Compound & System & Method & Remark & Result \\
\hline
the reaction SiHI* → SiI* + H* on Si/Ti-terminated C54-TiSi2(131) (axes a < b < c) & - & RPBE//rev-vdW-DF2 & the top lies below the separated reactants or products & activation energy from the adsorbed reactant 0.36 eV \\
the sixth intermediate in the aqueous cleavage of the Si-N bond of Si(NH2)2F-NHSiH3 (a cluster model of silicon nitride) by acid hydrolysis with H3O⁺ & 6 further explicit waters, etchant at 1 mol/L, associative path; at this point: adduct & B3LYP-D4/C-PCM & - & Si-N bond distance (bond to the leaving group) 1.966 Å \\
clean Si(001)-2×1 & band of the antisymmetric Si-H stretch of SiH2 bonded to Ge and Si (one mode per cell) at the reacting site after the step Si2H6(g) → Si2H5* + H* (at neighbouring atoms of two dimers in one row (bare Si and bare Ge)), 2.4 nm² cell & DFT-PBEsol & the product may have lower forms & mean internuclear distance r of the bonds taking part in the stretch 1.499 Å \\
O interstitial in amorphous In-Ga-Zn-O (In:Ga:Zn = 4:1:1) & at a site where it rests at charge 0 as a peroxide ion, with O bonded to In at 2.21 Å, In at 2.24 Å, and O bonded to In at 2.16 Å, In at 2.19 Å, In at 2.36 Å, Fermi level at the conduction band minimum, against ½O2 & HSE06 (relaxed in HSE06) & a learned potential made the glass; not checked against measurements, and a related check on crystals missed; one site in one model; includes a lasting rearrangement of the glass & formation energy of the defect in the -1 charge state 0.54 eV \\
3C-GaP & gallium–phosphorus divacancy, charge +1, spin 1/2, about Cs symmetry, nucleus: Ga with 4 P at 2.35 to 2.38 Å, 2.35 Å from the atom with the most spin & PBEsol on HSE06 geometries & the isotropic part lacks core polarization & Fermi contact term for ⁶⁹Ga -30.4 MHz; b(⁶⁹Ga) (axial hf term, A∥ = a + 2b) -1.32 MHz \\
aqueous ligand exchange [Ga(H2O)6]³⁺ + C4H4O6²⁻ → [Ga(C4H4O6)(H2O)4]⁺ + 2 H2O & ligand, in any protonation state: L-tartrate & ωB97M-V/SMD//B3LYP-D4 with no outer waters & this method missed its lab check; the method's mean absolute error on like measurements is 8.1 log units & log10 of the complex formation constant at 25 °C 20.1; Δ_rG⦵(25 °C) -114.8 kJ mol⁻¹ \\
reactant complex of the gas-phase abstraction Ru(C2H5)Cp(CO)2 + NH2 → Ru(C2H4)Cp(CO)2 + NH3 & doublet state & ωB97M-V//ωB97X-D3(BJ) & not checked against measurements & enthalpy relative to the separated reactants at 298 K -9.6 kJ mol⁻¹ \\
Ga_BV_N centre in freestanding single-layer hexagonal BN & - & dielectric-dependent range-separated hybrid r²SCAN & such values missed their lab check & (+/0) level relative to the valence band maximum 2.93 eV; ε(+1/0) − E_vac -4.92 eV; (0/-) level relative to the valence band maximum 5.73 eV; ε(0/-1) − E_vac -2.11 eV \\
gas-phase ion-pair formation e⁻ + AlMe(OAc) → Al(OAc)⁺ + CH3⁻ + e⁻ & - & B2GP-PLYP-D3(BJ)//ωB97X-D3(BJ) & not checked against measurements & thermochemical onset at 0 K 9.72 eV \\
gaseous La(NH2) & name: amidolanthanum & ωB97M-V//ωB97X-D3(BJ) & not a one-electron transition, so may not be a spectrum's first strong band & energy change on structural relaxation of the cation after vertical ionization -0.03 eV \\
fluorine incorporated in place of oxygen in an amorphous In-Zn-O network (In-to-Zn ratio of 5 to 1) & on a fourfold-coordinated O site with Zn (1.97, 2.01 Å) and In (2.16, 2.18 Å) neighbors in the defect-free host & HISS & a learned potential made the glass; not checked against measurements; one site in one model & (+/-) level's depth below the conduction band minimum -0.94 eV \\
[Ta(C4H5NO4)(OH)3](aq) & distorted octahedral, singlet, ligand bound by 1 amine N and 2 carboxyl O; ligand, in any protonation state: L-aspartate & ωB97M-V/SMD//B3LYP-D4 with no outer waters & - & Ta partial atomic charge (IAO) 1.98 e; intrinsic atomic orbital charge on the L-aspartate ligand -0.97 e; average IAO charge per hydroxide ligand -0.34 e; IAO charge on the most positive H 0.428 e \\